{"compound": "W-Pt compound WPt2", "space_group": "Immm", "system": "at 8 gigapascals", "method": "EAM (force field)", "volume [Å³ per atom]": 15.5}
{"compound": "TiMoP2 (titanium molybdenum phosphide)", "space_group": "P-3m1", "method": "optB88-vdW", "volume [Å³ per atom]": 15.1}
{"compound": "BaSr2ZnSi2O8", "space_group": "P-3m1", "system": "-0.75% biaxial strain in the (11-20) plane", "method": "PBEsol", "volume [Å³ per atom]": 12.9}
{"compound": "MgCd2Cl6 (magnesium cadmium chloride)", "space_group": "C2/m", "method": "rVV10", "volume [Å³ per atom]": 24.4}